DFT results

| Formula | Symmetry | System | Theory | Result |
|---|---|---|---|---|
| CuIn2SnO6 | P-6m2 | at 20 GPa | r2SCAN | largest spin moment on one atom 0.719 μB |
| orthorhombic Ge2SSe | Pmc2_1, No. 26 | - | LDA | bulk modulus 43 GPa |